Simulation summary

When Cd_Al in Nb2Cr3Al (R-3m) (1-in-4 replacement) is calculated with LDA (remark: doubtful: it includes the strain energy of another functional's geometry), the ΔE_sub is 2.30 eV.

We ran r²SCAN on Si_C in antiperovskite Co3SnC (1-in-7 replacement) (remark: doubtful) and found that its ΔE_sub is 1.29 eV.